DFT results

crystal	space group	system	functional	electron affinity [eV]
tetragonal AcBLi2S4	I-42m, no. 121	(100) face, 9.5 Å thick layer	r2SCAN+D3(BJ)-ATM	3.88
orthorhombic ZnTiO3 (zinc metatitanate)	Cmc2_1, no. 36	(010) face, 6.8 Å thick layer	HSE06	3.26
Hf2S5SeSn	-	vanadium substitutional on Hf (next to 6 S) in a sheet, substitution level 1/6	HSEsol	5.88
Ag2CdSiSSe3	Cm	(010) surface, 12.2 Å film	r2SCAN+D3(BJ)-ATM	4.43
orthorhombic CdGaNO	Pca2_1, no. 29	(110) face, 8.9 Å thick layer	optB86b-vdW	4.76
Ca4N2ClI	R-3m	(11-20) surface, 9.2 Å film	LDA	1.89
KCaAs	P4/nmm	(100) surface, 7.6 Å film	HSE03	2.58
orthorhombic Mg2SiO4 (magnesium orthosilicate)	Fddd, no. 70	(010) face, 9.3 Å thick layer	r2SCAN+D3(BJ)	3.14